Computed values

tetragonal BaZnSbF (space group P4/nmm); DFT-PBE; density 5.77 g/cm^3; signed distance to the hull of all other phases (positive above) -7 meV/atom; E_coh per atom 3.52 eV/atom; total DOS at the Fermi energy 0.098 per eV per atom
LiLa2FeO6 (space group C2/m); DFT (r2SCAN); magnetic moment 0.00 μB per atom